Y₃IrGa₃ in C2/m by r2SCAN -> density of states at the Fermi energy 0.39 per eV per atom
Sc₃ZrZn₄ in P4/mmm by r2SCAN -> density of states at the Fermi energy 0.71 per eV per atom
Y₂PdPt₃Al₄ in P4̄m2 by r2SCAN -> density of states at the Fermi energy 0.70 per eV per atom
Ta₂Ru₅Si in Pbam by r2SCAN -> density of states at the Fermi energy 0.51 per eV per atom
Ba3Y3ScSe8 in R-3m by r²SCAN+rVV10 -> density of states at the Fermi energy 0.30 per eV per atom
Ca₂Pd₃Al₄Si in P4̄m2 by r2SCAN -> density of states at the Fermi energy 0.42 per eV per atom
ZrCoCu in Cmcm by r2SCAN -> density of states at the Fermi energy 0.73 per eV per atom
Au₆Zn₆Ga in P6/mmm by r2SCAN -> density of states at the Fermi energy 0.25 per eV per atom
Co₄RhIr in F4̄3m by r2SCAN -> density of states at the Fermi energy 0.61 per eV per atom
U₂Mo₃Si₄ in P2₁/c by r2SCAN -> density of states at the Fermi energy 0.64 per eV per atom
Hf₂PdSb in P2₁/m by r2SCAN -> density of states at the Fermi energy 0.55 per eV per atom
Ca₃GaSb₃ in Pnma by r²SCAN+rVV10 -> density of states at the Fermi energy 0.008 per eV per atom